Computed values

formula & system & method & remark & Al 2p3/2 binding energy (referenced to the vacuum level of the adsorbate-free surface, calibrated to one measured line) [eV] \\
\hline
pristine α-Al$_2$O$_3$(0001) & surface Al atom (bonded to 3 O, and to F of the adsorbate; 0.7 Å above the adsorbate-free surface's top heavy atom) beside reacted CF2 (split into CF (on Al and O) and F (on Al)), coverage 0.73 per nm² & r2SCAN ΔSCF on r2SCAN+rVV10 geometries & its lab check passed, but had no case like this; its calibration, in a metal, may not carry over; other products may be lower & 79.04 \\